hydroxylated anatase TiO2(001), with 4.7 terminal OH per nm², surface Ti atom (bonded to 5 O, and to O of the adsorbate; 1.5 Å below the adsorbate-free surface's top heavy atom) beside the adsorbed product of the step O-H* + Ti(OEt)4 → O-Ti(OEt)3* + EtOH, coverage 0.78 per nm²
functional: HSE06 ΔSCF on r²SCAN+rVV10 geometries
remark: its lab check passed, but had no case like this; the real surface's full reconstruction is left out; the product may have lower forms; less sure for a transition metal in a compound
Ti 2p3/2 CLS relative to the substrate component: -0.17 eV